Computed values

[RPBE ΔSCF on r2SCAN+rVV10 geometries] clean Mo(110) surface, Cl atom (bonded to Si) of intact adsorbed SiMeCl3, adsorbate coverage of 0.89 per nm² (remark: its lab check passed, but had no case like this; at best metastable, as a reacted form is lower; the hole is probably overscreened in this small cell; a charge-transfer final state, so the main line may lie higher): BE(Cl 2p3/2) relative to the Fermi edge with single-line experimental calibration = 200.77 eV
[HSE06 ΔSCF on r2SCAN+rVV10 geometries] hydroxylated m-ZrO2(-111) at a bridging OH coverage of 4.5 nm⁻², Cl atom (bonded to Zr of the surface; accepting an H bond from O) of intact adsorbed Si(nPr)Cl3, adsorbate coverage of 0.75 per nm² (remark: its lab check passed, but had no case like this; partly dissociated, with a bond stretched by over 18%; at best metastable, as a reacted form is lower; a bond of the surface opens): Cl 2p3/2 core-level binding energy (CLBE, from the surface's pre-adsorption vacuum level, aligned to one measured peak) = 203.17 eV
[r2SCAN ΔSCF on r2SCAN+rVV10 geometries] hydroxylated w-ZnO(10-10), 3.0 OH_t + 3.0 OH_b + 3.0 H2O per nm², Cl atom (in ClH2Si; bonded to Si) of the adsorbed product of the step O-H* + SiH2Cl2 → O-SiH2Cl* + HCl, adsorbate coverage of 0.75 per nm² (remark: its lab check passed, but had no case like this; the product may have lower forms): Cl 2p3/2 core-level binding energy (CLBE, from the surface's pre-adsorption vacuum level, aligned to one measured peak) = 204.50 eV
[RPBE ΔSCF on r2SCAN+rVV10 geometries] (110) surface of tungsten with a 2×1 superstructure of oxygen in threefold hollows at half-monolayer coverage, Cl atom (in ClMoO2; bonded to Mo) of the adsorbed product of the step MoO2Cl2 → MoO2Cl* + Cl*, adsorbate coverage of 0.88 per nm² (remark: its lab check passed, but had no case like this; the product may have lower forms): BE(Cl 2p3/2) relative to the Fermi edge with single-line experimental calibration = 198.23 eV
[RPBE ΔSCF on r2SCAN+rVV10 geometries] clean Pt(111) surface, Cl atom (in Cl3MoO; bonded to Mo, and to Pt of the surface; one of 2 alike) of the adsorbed product of the step MoOCl4 → MoOCl3* + Cl*, adsorbate coverage of 0.94 per nm² (remark: its lab check passed, but had no case like this; the program warned about the relaxation's electronic state; the product may have lower forms): BE(Cl 2p3/2) relative to the Fermi edge with single-line experimental calibration = 198.16 eV
[r2SCAN ΔSCF on r2SCAN+rVV10 geometries] clean C54-TiSi2(001) slab, Cl atom (bonded to Ti of the surface; one of 2 alike) of reacted SnCl4 (split into Cl2Sn (on Si and Ti) and 2 × Cl (on Ti)), adsorbate coverage of 0.64 per nm² (remark: its lab check passed, but had no case like this; the thin slab distorts; the surface is metastable, as it has a lower form; other products may be lower): BE(Cl 2p3/2) relative to the Fermi edge with single-line experimental calibration = 197.96 eV
[HSE06 ΔSCF on r2SCAN+rVV10 geometries] Cl-terminated Si0.5Ge0.5(100)-(2×1) (one Cl per dimer atom), surface Cl atom (bonded to Si; 1.9 Å below the adsorbate-free surface's top heavy atom) beside intact adsorbed RuO4, adsorbate coverage of 0.82 per nm² (remark: its lab check passed, but had no case like this; one random arrangement of the alloy; at best metastable, as a reacted form is lower; a bond of the surface opens): Cl 2p3/2 core-level binding energy (CLBE, from the surface's pre-adsorption vacuum level, aligned to one measured peak) = 204.95 eV
[PBEsol ΔSCF on r2SCAN+rVV10 geometries] bare hexagonal La2O3(0001), Cl atom (bonded to Mo) of intact adsorbed MoO2Cl2, coverage 0.83 per nm² (remark: its lab check passed, but had no case like this; a little less sure, as it converged slowly): Cl 2p3/2 core-level binding energy (CLBE, from the surface's pre-adsorption vacuum level, aligned to one measured peak) = 202.99 eV